A (010)-oriented surface of wolframite-type MoNiO4 (P2/c, #13) (slab: large) was studied in the study of adsorption in HSE06 (starting from r2SCAN+rVV10's structures), where its ΔE_ads(CO) at the HSE06 level equals -0.40 eV. A (0001)-oriented surface of C2Ga2Nb2Ta (P-3m1, #164) was studied in the study of adsorption in HSE06 (starting from r2SCAN's structures), where its ΔE_ads(CO) at the HSE06 level equals -0.77 eV. The (110) surface of SrCuSbSeS2 (Pmn21) (slab: large) was studied in the study of adsorption in HSE06 (starting from r2SCAN+rVV10's structures), where its ΔE_ads(CO) at the HSE06 level equals -0.55 eV. Within the study of adsorption in HSE06 (starting from r2SCAN's structures), a (0001)-oriented surface of AgScTe6TiZr (P312, #149) is found to have a ΔE_ads(CO) at the HSE06 level of -0.58 eV. A (110)-oriented surface of Ag2In2S8ScTa (P222_1, #17) (slab: large) was studied in the study of adsorption in HSE06 (starting from r2SCAN+rVV10's structures), where its ΔE_ads(CO) at the HSE06 level equals -0.48 eV. Within the study of adsorption in HSE06 (starting from r2SCAN's structures), a (110)-oriented surface of half-Heusler PtSbSc (slab: large) is found to have a ΔE_ads(CO) at the HSE06 level of -1.43 eV. Within the study of adsorption in HSE06 (starting from r2SCAN+rVV10's structures), a (100)-oriented surface of PdRuSi2Te2 (P2_1/c, #14) (slab: large) is found to have a ΔE_ads(CO) at the HSE06 level of -0.41 eV. Within the study of adsorption in HSE06 (starting from r2SCAN+rVV10's structures), the (010) surface of PdSnS (Pca21) (slab: large) is found to have a ΔE_ads(CO) at the HSE06 level of -0.62 eV. Within the study of adsorption in HSE06 (starting from r2SCAN's structures), a (001)-oriented surface of CuGa3P2S2 (P-4m2, #115) (slab: large) is found to have a ΔE_ads(CO) at the HSE06 level of -0.49 eV. Within the study of adsorption in HSE06 (starting from r2SCAN+rVV10's structures), a (100)-oriented surface of Ge8HfSe24Si3 (P1, #1) (slab: large) is found to have a ΔE_ads(CO) at the HSE06 level of -0.65 eV. A (110)-oriented surface of Cr2F12Mg3 (P-42_1m, #113) was studied in the study of adsorption in HSE06 (starting from r2SCAN's structures), where its ΔE_ads(CO) at the HSE06 level equals -1.01 eV. Within the study of adsorption in HSE06 (starting from r2SCAN's structures), the (11-22) surface of Sc2Te3 (P-31c) is found to have a ΔE_ads(CO) at the HSE06 level of -0.61 eV.